Computed values

BaGeF6 (barium hexafluorogermanate) (R-3m, rhombohedral), hole self-trapping / r²SCAN / self-trapping energy: 1.33 eV / trap level above the valence band edge: 3.57 eV / structural distortion energy ΔE_dist: 2.24 eV / migration barrier: 0.05 eV
MnAl0.75Ga0.25 (P4/mmm), random alloy / r²SCAN / atomic volume: 13.9 Å3/atom